Simulation summary

1. InGaZnO<sub>4</sub> in the amorphous state, O atom (bonded to 3 Ga; 3.59 Å from the defect) at interstitial H (charge +1; as a hydroxyl; nearest metals Zn at 2.2 Å, In at 2.6 Å, Ga at 2.7 Å, In at 2.8 Å and Ga at 2.9 Å): HSE06 on r2SCAN geometries (remark: such values missed their lab check; a learned potential made the glass) ¹⁷O QCC (C_Q) 6.10 MHz
2. tetragonal P42/nmc Hf<sub>0.5</sub>Zr<sub>0.5</sub>O<sub>2</sub> with Y substituting 6.25% of the cation sites and charge-compensating vacancies on 1.56% of the O sites, clamped to the polar phase's (001) plane at -2% biaxial strain, in its own lowest orientation, one quasi-random Hf15Zr15Y2O63 cell: r2SCAN+rVV10 cell volume divided by the number of cation sites 32.76 Å³, mean of the two in-plane normal stresses (positive in tension) -6.9 GPa
3. H/Si<sub>0.5</sub>Ge<sub>0.5</sub>(100)-(2×1) at a coverage of one H on each dimer atom, etch step (*GeH)(*Si)2SiH + HF(g) → (*GeH)(*Si)SiHF + *SiH (HF breaking the Si-Si back bond), at the Si that starts bonded to H at 1.49, Si at 2.35, Si at 2.36 and Ge at 2.46 Å, whose 2.36 Å bond breaks, 1.22 nm² cell: transition-state theory on RPBE//r2SCAN+rVV10 (remark: r2SCAN+rVV10 missed its lab check on barriers; one random arrangement of the alloy) log₁₀ of the barrier-crossing rate (s⁻¹ per free site) from the gas phase at 25 °C and 1 Torr -23.4, log₁₀ of the barrier-crossing rate (s⁻¹ per free site) from the gas phase at 250 °C and 1 Torr -11.9, log₁₀ of the barrier-crossing rate (s⁻¹ per free site) from the gas phase at 600 °C and 1 Torr -5.7
4. gas-phase reaction SbH2Et → SbH + C2H6: r2SCAN-D4//PBE0-D3(BJ) (remark: not checked against measurements; the products need a change of spin) enthalpy of activation, ΔH‡, at T = 298 K for one step 169.4 kJ/mol
5. reaction Ir(acac)(CO)2* + H* → Ir(CO)2* + Hacac* on Ir(211), Hacac: acetylacetone (enol), acac: acetylacetonate: harmonic transition-state theory on RPBE//rev-vdW-DF2 log10 of the forward rate constant in s⁻¹ at 200 °C, per site at unit coverages -6.3, log10 of the forward rate constant in s⁻¹ at 300 °C, per site at unit coverages -2.8, log10 of the forward rate constant in s⁻¹ at 400 °C, per site at unit coverages -0.4, log10 of the backward rate constant in site⁻¹ s⁻¹ at 300 °C and unit coverages -4.2
6. tBuCOOH adsorbed on α-cristobalite SiO2(101) with 4.9 single silanols per nm², coverage 0.61 per nm², intact: ωB97M-V//r2SCAN+rVV10 (remark: the same calculation in r2SCAN+rVV10 missed its lab check) adsorption energy E<sub>ads</sub> (negative = exothermic) -1.02 eV
7. the reaction Mo((CH3)3CN)2Cl* → Mo((CH3)3CN)2* + Cl* on Mo(110): RPBE//rev-vdW-DF2 (remark: the barrier may be too low, as DFT didn't follow the whole path) transition-state energy relative to the adsorbed reactant 0.58 eV
8. gas-phase ion-pair dissociation e⁻ + RuI<sub>3</sub> → RuI<sub>2</sub>⁺ + I⁻ + e⁻: CCSD(T)//ωB97X-D3(BJ) (remark: not checked against measurements; a ground state's spin is unsure) thermochemical onset at 0 K 7.43 eV